Task: estimate the rev-vdW-DF2 result for RhCl(PF3)2 on CO/Rh(211) at a precoverage of 7.3 CO/nm² (1.78 nm² cell) (remark: it may split as it lands).
Answer: shortest adsorbate-surface Rh-Rh bond length 2.69 Å, minimum bond length from adsorbed-species chlorine to surface rhodium 2.36 Å, minimum bond length from adsorbed-species phosphorus to surface rhodium 2.52 Å, Rh–Cl bond length in the adsorbate 2.48 Å, length of the longest Rh-P bond within the adsorbed species 2.29 Å and length of the longest F-P bond within the adsorbed species 1.59 Å